Computed values

Compound; Space group; System; Theory; Remark; Result
AlAs3Ga5P3; No. 25; +1% uniaxial deformation along [001]; PET-OMat-S (machine-learned potential); -; "E_strain 0.561 meV/atom; uniaxial stress (tension positive) 0.810 GPa"
cubic perovskite CsF3Hg; -; biaxially strained by -1.2% in the (001) plane; RPBE; -; "E_strain 1.461 meV/atom; mean in-plane stress σ∥ (positive = tensile) -0.844 GPa"
wurtzite AsB; No. 186; biaxially strained by +2.4% in the (0001) plane; r²SCAN; -; "E_strain 18.32 meV/atom; mean in-plane stress σ∥ (positive = tensile) 8.583 GPa"
K3NaO8S2; No. 164; biaxially strained by +2.4% in the (10-10) plane; optB88-vdW; -; "E_strain 4.347 meV/atom; mean in-plane stress σ∥ (positive = tensile) 1.885 GPa"
WNb3; P4/mmm; +1.6% biaxial strain in the (100) plane, other dimensions held; PET-OMat-S (machine-learned potential); -; "E_strain 10.76 meV/atom; mean in-plane stress σ∥ (positive = tensile) 5.936 GPa"
InO9P3; No. 9; biaxially strained by -1% in the (001) plane; PET-OMAD-S+D3(BJ) (machine-learned potential); -; "E_strain 0.962 meV/atom; mean in-plane stress σ∥ (positive = tensile) -1.182 GPa"
NbOI2; C2; -2% uniaxial strain along [001]; PBE+D3(BJ); -; "E_strain 3.022 meV/atom; uniaxial stress (tension positive) -1.824 GPa"
HfSSe; No. 156; (0001)-plane biaxial strain: +3%, cell clamped out of plane; rev-vdW-DF2; -; "E_strain 19.47 meV/atom; mean in-plane stress σ∥ (positive = tensile) 4.144 GPa"
CGePbTe; -; free-standing 2D crystal, biaxially strained in plane by +2%; GGA-PBE; doubtful; E_strain 12.59 meV/atom
Cd3S2Se; No. 164; biaxially strained by +1% in the (10-10) plane; r²SCAN; doubtful: it includes the strain energy of another functional's geometry; E_strain -0.756 meV/atom
Ge7Si; No. 8; biaxially strained by +2% in the (010) plane; r2SCAN+rVV10; -; "E_strain 9.995 meV/atom; mean in-plane stress σ∥ (positive = tensile) 3.495 GPa"
HfZrS4; P-3m1; +3% biaxial strain in the (0001) plane; SevenNet-l3i5+D3(BJ) (machine-learned potential); -; "E_strain 18.05 meV/atom; mean in-plane stress σ∥ (positive = tensile) 4.233 GPa"